Compound; Space group; Case; Method; max. power factor/τ (T = 300 K) [×10¹⁰ W/(m K² s)]; max. power factor/τ (T = 600 K) [×10¹⁰ W/(m K² s)]; max. power factor/τ (T = 900 K) [×10¹⁰ W/(m K² s)]
GeF3; Fm-3m; electrons; HSE06 with spin–orbit coupling; 12; 33; 56